Calculated properties

* GaTi4C2Se in #187, Ti-site Nb (Nb_Ti) (site 2 of 2), sublattice concentration 1/16: DFT (PBEsol) substitution energy 0.2 eV
* HfN(10-10) surface in #194, 5.4 Å thick: DFT (PBEsol) (remark: doubtful) vacuum work function 3.9 eV [measured: HfN (Fm-3m): work function = 3.7 eV]
* LaK3Br6(11-20) surface in #148, 16.5 Å thick: r2SCAN meta-GGA calculated direct gap Eg,dir 3.524 eV
* Ga2Ta4C in #55: GAM density of states within about 0.4 eV of the Fermi energy 0.443 states/eV per atom